When a Ga atom (bonded to 4 O; 2.93 Å from the defect) at interstitial H (charge -1; as a hydroxyl; nearest metals Zn at 2.3 Å, In at 2.6 Å, Zn at 2.9 Å, In at 2.9 Å and Ga at 2.9 Å) in InGaZnO4 (amorphous, low density, 5.53 g/cm³) is calculated with HSE06 on r2SCAN geometries (remark: such values missed their lab check; a learned potential made the glass; metals trap two of the electrons, and in HSE06 such forms are almost never as stable as charge +1), the quadrupole coupling C_Q of ⁷¹Ga is -14.5 MHz.